First-principles data

compound; symmetry; case; method; density of states within about 0.4 eV of the Fermi energy [states/eV per atom]
tetragonal Al4InAu3Ca2; #115; neutral In_i defect, supercell of 30 atoms; BEEF-vdW; 0.372
K2HfTaO6; Fm-3m; -; r2SCAN meta-GGA; 0.487
rhombohedral ZrTiCN; #160; -; BLYP; 0.309
rhombohedral Co3VZr2; #166; neutral v_Zr defect, supercell of 24 atoms; DFT (PBEsol); 0.959